Simulation summary

hexagonal LiNbO<sub>2</sub> (space group P6<sub>3</sub>/mmc), +1.6% isotropic strain within the (11-20) plane / PBEsol+DMFT / largest paramagnetic-state d-shell local moment at long times 0.000 Bohr magnetons / largest instantaneous d-shell moment m<sub>inst</sub> 1.512 Bohr magnetons
orthorhombic TaVSn (space group Imma) / PBEsol+DMFT / largest paramagnetic-state d-shell local moment at long times 0.285 Bohr magnetons / largest instantaneous d-shell moment m<sub>inst</sub> 1.897 Bohr magnetons / quasiparticle mass renormalization 1.189
cubic LiScNiSi (space group F-43m), -1.2% isotropic strain within the (001) plane / PBEsol+DMFT / largest paramagnetic-state d-shell local moment at long times 0.000 Bohr magnetons / largest instantaneous d-shell moment m<sub>inst</sub> 0.997 Bohr magnetons
rhombohedral RuIr<sub>4</sub> (space group R-3m) / PBEsol+DMFT / largest paramagnetic-state d-shell local moment at long times 0.132 Bohr magnetons / largest instantaneous d-shell moment m<sub>inst</sub> 1.592 Bohr magnetons / quasiparticle mass renormalization 1.047
orthorhombic W<sub>2</sub>Ru<sub>3</sub>Ag<sub>3</sub> (space group Amm2) / PBEsol+DMFT / largest paramagnetic-state d-shell local moment at long times 0.096 Bohr magnetons / largest instantaneous d-shell moment m<sub>inst</sub> 1.543 Bohr magnetons / quasiparticle mass renormalization 1.083
tetragonal TiAu<sub>4</sub> (space group I4/m) / PBEsol+DMFT / largest paramagnetic-state d-shell local moment at long times 0.345 Bohr magnetons / largest instantaneous d-shell moment m<sub>inst</sub> 1.687 Bohr magnetons / quasiparticle mass renormalization 1.293
orthorhombic HfCoZn (space group Cmcm) / PBEsol+DMFT / largest paramagnetic-state d-shell local moment at long times 0.085 Bohr magnetons / largest instantaneous d-shell moment m<sub>inst</sub> 1.396 Bohr magnetons / quasiparticle mass renormalization 1.163
tetragonal Rh<sub>2</sub>IrSb (space group I4/mmm) / PBEsol+DMFT / largest paramagnetic-state d-shell local moment at long times 0.139 Bohr magnetons / largest instantaneous d-shell moment m<sub>inst</sub> 1.210 Bohr magnetons / quasiparticle mass renormalization 1.121
MnPtBr6 (space group R-3) / PBEsol+DMFT (remark: not the ground state) / largest paramagnetic-state d-shell local moment at long times 4.806 Bohr magnetons / largest instantaneous d-shell moment m<sub>inst</sub> 4.827 Bohr magnetons
anti-CdI2-type Ti<sub>2</sub>O (space group P-3m1) / PBEsol+DMFT / largest paramagnetic-state d-shell local moment at long times 0.076 Bohr magnetons / largest instantaneous d-shell moment m<sub>inst</sub> 1.575 Bohr magnetons / quasiparticle mass renormalization 1.219
3R-MoSSe (space group R3m), at 2 GPa / PBEsol+DMFT / largest paramagnetic-state d-shell local moment at long times 0.000 Bohr magnetons / largest instantaneous d-shell moment m<sub>inst</sub> 1.739 Bohr magnetons
orthorhombic RhNiCu<sub>2</sub> (space group Pmm2) / PBEsol+DMFT / largest paramagnetic-state d-shell local moment at long times 0.284 Bohr magnetons / largest instantaneous d-shell moment m<sub>inst</sub> 1.199 Bohr magnetons / quasiparticle mass renormalization 1.548
rhombohedral LiFeHf<sub>2</sub>O<sub>6</sub> (space group R3) / PBEsol+DMFT / largest paramagnetic-state d-shell local moment at long times 4.719 Bohr magnetons / largest instantaneous d-shell moment m<sub>inst</sub> 4.746 Bohr magnetons
trigonal Hf<sub>3</sub>TiP<sub>4</sub> (space group P3m1), under 7.5 GPa pressure / PBEsol+DMFT / largest paramagnetic-state d-shell local moment at long times 0.086 Bohr magnetons / largest instantaneous d-shell moment m<sub>inst</sub> 1.603 Bohr magnetons / quasiparticle mass renormalization 1.053
rhombohedral MgCd<sub>2</sub>CuO<sub>4</sub> (space group R3m) / PBEsol+DMFT / largest paramagnetic-state d-shell local moment at long times 0.930 Bohr magnetons / largest instantaneous d-shell moment m<sub>inst</sub> 0.969 Bohr magnetons
TaMnRh2 (space group P4/mmm) / PBEsol+DMFT / largest paramagnetic-state d-shell local moment at long times 2.601 Bohr magnetons / largest instantaneous d-shell moment m<sub>inst</sub> 3.029 Bohr magnetons